orthorhombic Bi4ClI3O4 in Amm2 by r2SCAN+rVV10 => Bi–O nearest-neighbor distance 2.32 Å, Bi–Cl nearest-neighbor distance 3.10 Å, Bi–I nearest-neighbor distance 3.34 Å
orthorhombic Ge2NiY in Cmcm by DFT-r2SCAN => Ni–Ge nearest-neighbor distance 2.28 Å, Y–Ge nearest-neighbor distance 3.11 Å
monoclinic CoCu3O16P4 in Pm by DFT-r2SCAN => P–O nearest-neighbor distance 1.50 Å, Cu–O nearest-neighbor distance 1.80 Å, Co–O nearest-neighbor distance 1.90 Å
triclinic Br2PtTe in P-1 by r2SCAN+rVV10 => Pt–Br nearest-neighbor distance 2.56 Å, Pt–Te nearest-neighbor distance 2.57 Å, Te–Br nearest-neighbor distance 2.68 Å
monoclinic La2MnO6V in P21/c by r2SCAN+U => V–O nearest-neighbor distance 1.92 Å, Mn–O nearest-neighbor distance 2.12 Å, La–O nearest-neighbor distance 2.39 Å
trigonal C5V6 by DFT-r2SCAN => V–C nearest-neighbor distance 1.91 Å
monoclinic FePtTe4 in P2/m by r2SCAN+rVV10 => Fe–Te nearest-neighbor distance 2.63 Å, Pt–Te nearest-neighbor distance 2.68 Å
monoclinic As2Mo in C2/m by DFT-r2SCAN => nearest-neighbour spacing d(As–As) 2.44 Å, Mo–As nearest-neighbor distance 2.58 Å
Ti2AlN in R-3m by DFT-r2SCAN => Ti–N nearest-neighbor distance 2.08 Å, Ti–Al nearest-neighbor distance 2.85 Å
PaSbSe4 in C2/m by r2SCAN+rVV10 => Pa–Se nearest-neighbor distance 2.74 Å, Sb–Se nearest-neighbor distance 2.86 Å
Bi3IrO7 in P-1 by DFT-r2SCAN => Ir–O nearest-neighbor distance 1.93 Å, Bi–O nearest-neighbor distance 2.11 Å
triclinic Ga7InO12 in P-1 by DFT-r2SCAN => Ga–O nearest-neighbor distance 1.83 Å, In–O nearest-neighbor distance 2.10 Å
rhombohedral BaF6Rh in R-3m by DFT-r2SCAN => Rh–F nearest-neighbor distance 1.92 Å, Ba–F nearest-neighbor distance 2.80 Å
Sr6NbO8 in Fm-3m by DFT-r2SCAN => Nb–O nearest-neighbor distance 2.11 Å, Sr–O nearest-neighbor distance 2.53 Å
Rh3P2 in P-4m2 by DFT-r2SCAN => Rh–P nearest-neighbor distance 2.31 Å
hexagonal STi in P-6m2 by DFT-r2SCAN => Ti–S nearest-neighbor distance 2.48 Å
monoclinic Br8In2RbTa in P2/m by r2SCAN+rVV10 => Ta–Br nearest-neighbor distance 2.50 Å, In–Br nearest-neighbor distance 2.96 Å, Rb–Br nearest-neighbor distance 3.47 Å
Y2Ru2O7 in Fd-3m by DFT-r2SCAN => Ru–O nearest-neighbor distance 2.00 Å, Y–O nearest-neighbor distance 2.20 Å
Ag2Ga2Te3S in C2 by r2SCAN+rVV10 => Ga–S nearest-neighbor distance 2.32 Å, Ag–S nearest-neighbor distance 2.52 Å, Ga–Te nearest-neighbor distance 2.61 Å
Zr5P2S4 in R-3m by r2SCAN+rVV10 => Zr–P nearest-neighbor distance 2.55 Å, Zr–S nearest-neighbor distance 2.56 Å
monoclinic Ba2O3Zn in C2/c by DFT-r2SCAN => Zn–O nearest-neighbor distance 1.97 Å, Ba–O nearest-neighbor distance 2.65 Å
cubic CeSn3 in Pm-3m by DFT-r2SCAN => Ce–Sn nearest-neighbor distance 3.35 Å
ReBr3 in R-3m by r2SCAN+rVV10 => Re–Br nearest-neighbor distance 2.41 Å
chalcopyrite MgSiP2 in I-42d by DFT-r2SCAN => Si–P nearest-neighbor distance 2.25 Å, Mg–P nearest-neighbor distance 2.54 Å
orthorhombic CaO10V4 in Aem2 by DFT-r2SCAN => V–O nearest-neighbor distance 1.58 Å, Ca–O nearest-neighbor distance 2.34 Å
tetragonal Cu4O3 in I41/amd by DFT-r2SCAN => Cu–O nearest-neighbor distance 1.83 Å
Mn3Pt in P-4m2 by DFT-r2SCAN => Mn–Pt nearest-neighbor distance 2.69 Å, nearest-neighbour spacing d(Mn–Mn) 2.70 Å
orthorhombic BaPdS2 in Cmcm by r2SCAN+rVV10 => Pd–S nearest-neighbor distance 2.37 Å, Ba–S nearest-neighbor distance 3.14 Å
LuNiBC in P4/nmm by DFT-r2SCAN => B–C nearest-neighbor distance 1.49 Å, Ni–B nearest-neighbor distance 2.07 Å, Lu–C nearest-neighbor distance 2.34 Å
tetragonal Rh3RuTi4 in P4/mmm by DFT-r2SCAN => Ti–Rh nearest-neighbor distance 2.66 Å, Ti–Ru nearest-neighbor distance 2.66 Å
C8H8BF2LiN2O4 in P21/m by r2SCAN+rVV10 => C–H nearest-neighbor distance 1.09 Å, C–N nearest-neighbor distance 1.15 Å, C–O nearest-neighbor distance 1.21 Å, B–F nearest-neighbor distance 1.38 Å, Li–N nearest-neighbor distance 2.10 Å
orthorhombic CdHgTe2 in Pbcn by r2SCAN+rVV10 => Hg–Te nearest-neighbor distance 2.66 Å, Cd–Te nearest-neighbor distance 2.86 Å